DFT results

crystal, case, functional, "mean distance from N to 3 Ge neighbours (for the defect's N, 64-site cell, one k-point) [Å]"
Ge-I, "N_Ge–Ga_Ge, exp. lattice, q = 0, C3v", PBEsol, 2.090